Computed values

1T-chromium diselenide by r2SCAN+rVV10 → density 5.74 g/cm³, energy above competing phases 43 meV/atom, cohesive energy 3.70 eV/atom, states at Fermi level 0.49 per eV per atom
hexagonal ordered In₀.₂₅Ga₀.₇₅Te in P6₃mc by r2SCAN+rVV10 → density 5.47 g/cm³, energy above competing phases 17 meV/atom, cohesive energy 3.12 eV/atom
tetragonal SbYZr in I4/mmm by r²SCAN → density 6.57 g/cm³, energy above competing phases 15 meV/atom, cohesive energy 5.06 eV/atom, states at Fermi level 0.92 per eV per atom
Nb3P in I-4 by r²SCAN → density 7.80 g/cm³, energy above competing phases 28 meV/atom, cohesive energy 6.37 eV/atom, states at Fermi level 0.65 per eV per atom; vs experimental value: Nb3P (P42/n): density 7.875 g/cm³ (X-ray)
Ta2Nb3C4 in C2/m by r²SCAN → density 10.37 g/cm³, energy above competing phases 35 meV/atom, cohesive energy 7.97 eV/atom, states at Fermi level 0.28 per eV per atom
monoclinic calcium tin oxide in C2/m by r²SCAN → density 4.55 g/cm³, energy above competing phases 150 meV/atom, cohesive energy 5.12 eV/atom; vs experimental value: CaSnO3 (perovskite type, Pnma): density 5.572 g/cm³ (X-ray cell volume)
cubic Al₅O₁₂Sc₃ in Ia-3d by r²SCAN → density 3.86 g/cm³, energy above competing phases 27 meV/atom, cohesive energy 6.69 eV/atom
monoclinic In₁₅NiS₈Se₁₆ in Cm by r2SCAN+rVV10 → density 4.25 g/cm³, energy above competing phases 119 meV/atom, cohesive energy 3.38 eV/atom
Ta11VN12 in R32 by LDA → density 14.89 g/cm³, energy above competing phases 15 meV/atom, states at Fermi level 0.04 per eV per atom
hexagonal BaBi₂S₄ in P-6 by r2SCAN+rVV10 → density 6.02 g/cm³, energy above competing phases -60 meV/atom, cohesive energy 3.89 eV/atom
hexagonal Nb₃Te₈V in P-6m2 by r2SCAN+rVV10 → density 6.91 g/cm³, energy above competing phases 38 meV/atom, cohesive energy 4.28 eV/atom, states at Fermi level 0.41 per eV per atom
tetragonal CdSb₂Sn in I-42d by r2SCAN+rVV10 → density 5.73 g/cm³, energy above competing phases -5 meV/atom, cohesive energy 2.65 eV/atom, states at Fermi level 0.00 per eV per atom